Computed values

| Compound | Case | Theory | Remark | Log10 of the uptake rate on oxidised W over that on SiO2 (150 °C) | Log10 of the uptake rate on oxidised W over that on SiO2 (250 °C) | Log10 of the uptake rate on oxidised W over that on SiO2 (350 °C) |
|---|---|---|---|---|---|---|
| amorphous WO3 with 4.1 OH per nm² (a model of tungsten's native oxide) versus amorphous SiO2 with 4.1 OH per nm² | initial uptake of tetrakis(dimethylamido)molybdenum with no inhibitor, precursor at 10 Pa | transition-state theory on optB88-vdW//r²SCAN+rVV10 (no better than guessing on published processes) | r2SCAN+rVV10 missed its lab check on sticking probabilities; first steps on ideal surfaces, not a film's selectivity; one patch of a glass that a learned potential made; the slab has a lower form; this approach missed its lab check on selectivity; uptake on SiO2 may be too high | 0.0 | 0.0 | 0.0 |